At the WC level, Ca3CdF8 [Pm-3m, #221] shows a CaF2–CdF2 mixing energy (Fm-3m endmembers as reference) of 1.863 meV atom⁻¹.